Calculated properties

compound; space group; theory; result
ReBr2Cl2; C2/m; r2SCAN+rVV10; "minimum rhenium–chlorine bond distance d_min 2.30 Å; minimum rhenium–bromine bond distance d_min 2.47 Å"
Ag2ScSn3Se6; C2/m; r²SCAN; "minimum scandium–selenium bond distance d_min 2.72 Å; minimum silver–selenium bond distance d_min 2.84 Å; minimum tin–selenium bond distance d_min 2.84 Å"
ytterbium aluminum americium oxide (YbAl3AmO7); Cmm2; r²SCAN; "minimum aluminum–oxygen bond distance d_min 1.73 Å; minimum ytterbium–oxygen bond distance d_min 2.36 Å; minimum americium–oxygen bond distance d_min 2.47 Å"
NH4CsF2; Pnma; r²SCAN; "minimum nitrogen–hydrogen bond distance d_min 1.03 Å; minimum hydrogen–fluorine bond distance d_min 1.57 Å; minimum cesium–fluorine bond distance d_min 3.02 Å"
FeNi14Ir intermetallic; Amm2; r²SCAN; "Ni–Ni nearest-neighbor distance 2.45 Å; minimum iron–nickel bond distance d_min 2.49 Å; minimum nickel–iridium bond distance d_min 2.49 Å"
C18H16ClN2OP; P-1; r2SCAN+rVV10; "minimum hydrogen–nitrogen bond distance d_min 1.02 Å; minimum carbon–hydrogen bond distance d_min 1.08 Å; minimum carbon–nitrogen bond distance d_min 1.33 Å; C–C nearest-neighbor distance 1.38 Å; minimum phosphorus–oxygen bond distance d_min 1.50 Å; minimum carbon–chlorine bond distance d_min 1.73 Å"
Na2TlIrF8; Cmmm; r²SCAN; "minimum iridium–fluorine bond distance d_min 1.99 Å; minimum thallium–fluorine bond distance d_min 2.10 Å; minimum sodium–fluorine bond distance d_min 2.22 Å"
RbMgFe2Cl8; C2/m; r2SCAN+U+rVV10; "minimum iron–chlorine bond distance d_min 2.22 Å; minimum magnesium–chlorine bond distance d_min 2.47 Å; minimum rubidium–chlorine bond distance d_min 3.29 Å"